Computed values

| formula | symmetry | case | measured | functional | remark | formation enthalpy [eV per atom] |
|---|---|---|---|---|---|---|
| tin silicide SnSi₅ | Imm2, No. 44 | - | - | DFT-LDA | - | 0.07 |
| Sn3Ge3Si4 | Imm2 | - | - | DFT-LDA | - | 0.10 |
| ordered PbS₀.₅Se₀.₅ | R3̄m, No. 166 | - | - | GGA-PBEsol | doubtful: it includes the strain energy of another functional's geometry | -0.54 |
| ordered Hf₀.₂₅Zr₀.₂₅Ti₀.₅O₂ | C222, No. 21 | - | - | GGA-PBE | - | -3.27 |
| SnGeSb₂Te₅ | P1, No. 1 | P1 ordering, 44% unlike pairs | - | GGA-PBE | doubtful: it includes the strain energy of another functional's geometry | -0.09 |
| titanium molybdenum nitride TiMoN₂ | P6₃/mmc, No. 194 | - | - | GGA-PBEsol | doubtful: it includes the strain energy of another functional's geometry | -1.12 |
| ordered Zn₀.₂₅Hg₀.₇₅S | Cm, No. 8 | - | - | GGA-PBE | - | -0.32 |
| Ge₂SbGaS₅ | P3m1, No. 156 | - | - | DFT-LDA | doubtful: it includes the strain energy of another functional's geometry | -0.42 |
| rhenium ditelluride | P3̄m1, No. 164 | - | - | rVV10 | - | 0.35 |
| TiTaNbCo₉ intermetallic | P4mm, No. 99 | - | - | PW91 | - | -0.20 |
| In5PS4Cl2 | Amm2 | - | - | r²SCAN | - | -0.55 |
| dysprosium gadolinium cobalt carbide DyGd₂Co₇C₂ | P6₃/mmc, No. 194 | - | - | PBE+U | - | -0.19 |
| ordered Cd₀.₂₅Zn₀.₇₅O | P3m1, No. 156 | - | - | GGA-PBEsol | - | -1.34 |
| MnPtNi₆ intermetallic | P4/mmm, No. 123 | - | - | GGA-PBEsol | - | -0.06 |
| cadmium germanium arsenide | Aem2, No. 39 | - | CdGeAs2 (I-42d): formation enthalpy = -64.8 kJ/mol | PET-OMAD-S (machine-learned potential) | - | -0.03 |
| WTaS₂Se₂ | P3m1, No. 156 | - | - | PBE+D3(BJ) | - | -0.86 |
| dicobalt silicide | P6₃/mmc, No. 194 | - | Co2Si (Pnma): formation enthalpy = -27.6 kcal/mol, or -0.399 eV/atom (298 K, listed as formation energy) | GGA-PBE | - | -0.38 |
| niobium tin sulfide NbSnS₄ | Cmmm, No. 65 | - | - | MACE-MPA-0 (machine-learned potential) | - | -0.52 |
| Re3Mn3In2C2 | P4mm | - | - | r²SCAN | not the ground state; doubtful | 0.13 |
| BaTi3O6 | P4/mmm | - | - | GGA-PBE | - | -2.66 |
| PtGe₄STe₄ | Cm, No. 8 | - | - | GGA-PBE | doubtful: it includes the strain energy of another functional's geometry | -0.12 |
| RuCo₆ intermetallic | Cmcm, No. 63 | - | - | GGA-PBEsol | - | 0.36 |
| InGaPAs | Cm | - | - | GGA-PBE | doubtful: it includes the strain energy of another functional's geometry | -0.26 |
| RuIrGeSi | P4mm | - | - | GGA-PBEsol | doubtful: it includes the strain energy of another functional's geometry | -0.35 |